Calculated properties

strontium platinum aluminum silicide SrPt$_2$AlSi (P4/nmm, no. 129) by r2SCAN -> colour CIELAB (L*) 81, colour CIELAB (a*) 3, colour CIELAB (b*) 9, colour CIELAB (C*) 9
scandium zirconium arsenide Sc$_5$Zr$_5$As$_6$ (Amm2, no. 38) by r2SCAN -> plasma frequency 3.32 eV, rms Fermi velocity 4.21 ×10⁵ m/s, resistivity times mean free path 20.5 ×10⁻¹⁶ Ω m², lowest plasma frequency 2.44 eV, highest plasma frequency 4.51 eV, resistivity times mean free path along best axis 12.8 ×10⁻¹⁶ Ω m²
Cr-Pd-Al compound CrPdAl$_2$ (P4/mmm, no. 123) by r2SCAN -> colour CIELAB (L*) 73, colour CIELAB (a*) 1, colour CIELAB (b*) -2, colour CIELAB (C*) 2
sodium calcium magnesium fluoride Na$_2$CaMgF$_6$ (P2$_1$/c, no. 14) by HSE06 -> theoretical band gap 9.1 eV
cesium cerium indium iodide CsCeIn$_2$I$_6$ (R3, no. 146) by r²SCAN+U shifted to the HSE06 gap -> onset of direct absorption at 1 per μm 3.28 eV, theoretical onset above band gap 0.42 eV, onset of direct absorption at 10 per μm 4.42 eV, direct absorption at 589 nm 0.00 per μm, efficiency of an ideal solar cell 0.5 μm thick by direct absorption 1.4 %
BiAsO4 (Pmn21) by r²SCAN shifted to the HSE06 gap -> refractive index at 589 nm (along a) 2.09, refractive index at 589 nm (along b) 2.11, refractive index at 589 nm (along c) 2.11; vs lab value: BiAsO4 (tetrarooseveltite, scheelite type, I41/a): refractive index = 2.2 (at 589 nm, mean index); BiAsO4 (β, I41/a): refractive index = 2.2 (at 589 nm, only one index listed)
Ag3Bi3SnS8 (R-3m) by r2SCAN -> bulk modulus 59 GPa
C$_{14}$H$_{10}$Co$_2$O$_{10}$ (P-1, no. 2) by r²SCAN+rVV10 -> mean Bader charge (Co) 0.66 e, mean Bader charge (H) 0.08 e, mean Bader charge (C) 0.70 e, mean Bader charge (O) -1.19 e